r2SCAN+U and HSE06 run on La3Mo2O10 in P1, no. 1 finished: maximum thickness-shear electromechanical coupling coefficient k² = 3.4 %, largest effective e31 of a substrate-clamped film = 0.96 C/m², highest piezoelectric harvester figure of merit = 3.7 GPa